Computed values

Within PBEsol, Li4Ag2PbBi(11-20) (#160) (11.8 Å thin film) (remark: doubtful) is found to have a DOS within ~0.2 eV of EF of 0.263 states/eV per atom.

The (100) surface of Sc3CoC4 (Immm) (3.4 Å film) was studied in PBEsol, where its DOS within ~0.2 eV of EF equals 0.894 states/eV per atom.

ZnAl(11-20) (#166) (7.2 Å thin film) was studied in WC (remark: doubtful: the k-mesh, or the interpolation on it, may be too coarse), where its DOS within ~0.2 eV of EF equals 0.401 states/eV per atom.

Within r2SCAN, B3N2P(11-20) (#156) (4.1 Å thin film) is found to have a DOS within ~0.2 eV of EF of 0.125 states/eV per atom.